DFT results

Si(111) covered with hydrogen except at the reacting site, band of the scissor of SiH2 bonded to Cl and Si (one mode per cell) at the reacting site after the step SiH2Cl2(g) → SiH2Cl* + Cl* (at two neighbouring top atoms (bare Si and bare Si)), cell area 1.2 nm²
functional: rev-vdW-DF2
remark: not checked against measurements; the product may have lower forms
infrared intensity (per cell, field normal to the surface): 12 km/mol

hydroxylated (101) face of α-cristobalite SiO₂ with 4.9 OH nm⁻² present as single silanols, band of the bend of CH bonded to two C and Ir (mixed with the skeletal bend at CH bonded to two C and Ir; rock of CH2 bonded to two C; the 5th highest in wavenumber of 5 such; one mode per cell) at the reacting site after the step O-H* + Ir(MeCp)(chd) → O-Ir(chd)* + MeCpH (chd = 1,3-cyclohexadiene), cell area 1.6 nm²
functional: r²SCAN+rVV10
remark: not checked against measurements; the product may have lower forms
infrared intensity (per cell, field normal to the surface): 0.7 km/mol

aminated m-HfO₂(001) (bridging NH₂: 3.8 nm⁻², bridging OH: 3.8 nm⁻²), band of the wag of NH2 bonded to two Hf (2 modes per cell) at the reacting site after the step N-H* + HfCl4 → N-HfCl3* + HCl, cell area 1.1 nm²
functional: PBEsol
remark: not checked against measurements; the product may have lower forms; rough, from few k-points
infrared intensity (per cell, summed over both in-plane directions): 570 km/mol

AlN(10-10), with one NH2 on each top Al and one H on each top N, band of the wag of NH2 bonded to Al (the lower in wavenumber of 2 such; 2 modes per cell) at the reacting site before the step N-H* + N-Hf(NH2)3* → (N)2Hf(NH2)2* + NH3 (earlier: HfCl4 binds at N-H and loses Cl as HCl, then NH3 replaces the grafted group's Cl with NH2, releasing HCl (three times)), 0.9 nm² cell
functional: r²SCAN+rVV10
remark: not checked against measurements
infrared intensity (per cell, field normal to the surface): 2.9 km/mol

H-terminated 4H-SiC(0001) (one H per surface Si atom), band of the symmetric Hf-N stretch of N bonded to two C and Hf (mixed with the rock of CH3 bonded to N; symmetric N-C stretch of CH3 bonded to N; one mode per cell) at the reacting site after the step Si-H* + Hf(NMe2)4 → Si-Hf(NMe2)3* + HNMe2, cell area 1.0 nm²
functional: PBEsol
remark: not checked against measurements; the product may have lower forms; rough, from few k-points
infrared intensity (per cell, summed over both in-plane directions): 5.0 km/mol

Mo(110) (clean), band of the C-H stretch of CH3 bonded to N (the lower in wavenumber of 2 such; 2 modes per cell) at the reacting site before the step NMe2* + H* → HNMe2 (earlier: HNMe2 dissociates at a bond to H), cell area 1.1 nm²
functional: r²SCAN+rVV10
remark: not checked against measurements
infrared intensity (per cell, field normal to the surface): 12 km/mol

hydroxylated monoclinic ZrO2(-111), with 4.5 bridging OH per nm², band of the Hf-O stretch of O bonded to Hf and Zr (one mode per cell) at the reacting site after the step O-HfCl3* + H2O → O-HfCl2(OH)* + HCl (earlier: HfCl4 binds at O-H and loses Cl as HCl), 1.3 nm² cell
functional: PBEsol
remark: not checked against measurements; the product may have lower forms; rough, from few k-points
infrared intensity (per cell, summed over both in-plane directions): 320 km/mol

β-Si3N4(0001) with 6.0 NH2 and 6.0 NH per nm², band of the Si-N stretch of NH2 bonded to Si (mixed with the motion of the slab's own bonds; 3 modes per cell) at the reacting site after the step N-H* + Hf(MeCp)2Me(OMe) → N-Hf(MeCp)2(OMe)* + CH4, 1.5 nm² cell
functional: r²SCAN+rVV10
remark: not checked against measurements; the product may have lower forms
infrared intensity (per cell, field normal to the surface): 5.4 km/mol

anatase-phase TiO₂(001) with 4.7 monodentate OH per nm², band of the O-H stretch of hydrogen-bonded OH bonded to Ti (the lower in wavenumber of 2 such; 2 modes per cell), cell area 1.3 nm²
functional: rev-vdW-DF2
remark: not checked against measurements; the real surface's full reconstruction is left out
infrared intensity (per cell, field normal to the surface): 32 km/mol

Ge(100)-(2×1) with 0.5 ML SH and 0.5 ML H (one of each on every dimer, SH all on one side of the row), band of the bend of GeH bonded to three Ge (8 modes per cell) at the reacting site before the step S-H* + HfCl4 → S-HfCl3* + HCl, cell area 1.3 nm²
functional: rev-vdW-DF2
remark: not checked against measurements
infrared intensity (per cell, field normal to the surface): 1.3 km/mol

Ru(0001) (clean), band of the symmetric Ru-F stretch of F bonded to three Ru (one mode per cell) at the reacting site after the step WF6 → WF5* + F*, cell area 1.0 nm²
functional: rev-vdW-DF2
remark: not checked against measurements; the product may have lower forms
infrared intensity (per cell, field normal to the surface): 5.1 km/mol

GaN(0001) with NH₂ and NH₃ coadsorbed in a 3:1 ratio and occupying all top-layer Ga sites, band of the torsion of NH2 bonded to Ga (mixed with the Ga-N stretch of NH2 bonded to Ga; the 2nd highest in wavenumber of 4 such; one mode per cell), cell area 1.0 nm²
functional: PBEsol
remark: not checked against measurements; the slab has an unscreened polarization field
infrared intensity (per cell, field normal to the surface): 0.2 km/mol

amorphous InGaZnO₄ surface carrying 6.9 × 10¹⁴ OH/cm², band of the twist of CH2 bonded to C and N (mixed with the wag of CH2 bonded to C and N; the higher in wavenumber of 2 such; one mode per cell) at the reacting site before the step O-H* + O-SiH2(NEt2)* → (O)2SiH2* + HNEt2 (earlier: SiH2(NEt2)2 binds at O-H and loses NEt2 as HNEt2), cell area 1.2 nm²
functional: PBEsol
remark: not checked against measurements; one small patch, and a learned potential made the glass
infrared intensity (per cell, field normal to the surface): 0.0 km/mol

Co(0001) (clean), band of the bend of CH bonded to two C and two Co (the lower in wavenumber of 2 such; one mode per cell) at the reacting site after the step aniline → NHPh* + H* (aniline dissociates at a bond to H), cell area 0.8 nm²
functional: r²SCAN+rVV10
remark: not checked against measurements; the product may have lower forms
infrared intensity (per cell, field normal to the surface): 0.6 km/mol

Ir(111) (clean), band of the skeletal bend at N bonded to two C and two Ir (mixed with the rock of CH3 bonded to N; the higher in wavenumber of 2 such; one mode per cell) at the reacting site after the step SiMe3* → SiMe2* + Me* (earlier: SiMe3(NMe2) dissociates at its bond to NMe2), cell area 1.0 nm²
functional: rev-vdW-DF2
remark: not checked against measurements; the product may have lower forms
infrared intensity (per cell, field normal to the surface): 0.0 km/mol

hydroxylated α-Al2O3(0001), with 15.3 bridging OH per nm², band of the bend of CH bonded to two C (mixed with the C-C stretch of CH bonded to two C; antisymmetric deformation of CH3 bonded to C; the highest in wavenumber of 7 such; one mode per cell) at the reacting site after the step O-H* + Hf(MeCp)2Me(OMe) → O-Hf(MeCp)2(OMe)* + CH4, 1.4 nm² cell
functional: r²SCAN+rVV10
remark: not checked against measurements; the product may have lower forms
infrared intensity (per cell, field normal to the surface): 3.5 km/mol

W(110) (clean), band of the Mo-O stretch of O bonded to Mo and two W (mixed with the symmetric W-O stretch of O bonded to Mo and two W; one mode per cell) at the reacting site before the step MoO2Cl* → MoO2* + Cl* (earlier: MoO2Cl2 dissociates at its bond to Cl), cell area 1.1 nm²
functional: rev-vdW-DF2
remark: not checked against measurements; other bonds also changed, which the equation doesn't show
infrared intensity (per cell, field normal to the surface): 0.0 km/mol

Rh(111) (clean), band of the symmetric Rh-Si stretch of SiH bonded to Cl and two Rh (mixed with the Si-Cl stretch of Cl bonded to Rh and Si; one mode per cell) at the reacting site before the step SiH2Cl* → SiH2* + Cl* (earlier: SiH2Cl2 dissociates at its bond to Cl), cell area 1.0 nm²
functional: r²SCAN+rVV10
remark: not checked against measurements
infrared intensity (per cell, field normal to the surface): 9.8 km/mol